{"formula": "bare TiN(100) vs. amorphous Al2O3 (7.2 OH nm⁻²)", "case": "initial uptake of MoO2Cl2 after the inhibitor ethanethiol (100 Pa; a layer with a one-molecule gap in each cell wherever it stays), precursor at 10 Pa", "xc": "transition-state theory on optB88-vdW//r2SCAN+rVV10 (no better than guessing on published processes)", "remark": "r2SCAN+rVV10 missed its lab check on sticking probabilities; first steps on ideal surfaces, not a film's selectivity; one patch of a glass that a learned potential made; the slab has a lower form; this approach missed its lab check on selectivity; uptake on TiN(100) is rough", "log10(rate on TiN(100) / rate on Al2O3) at 250 °C": 0.1}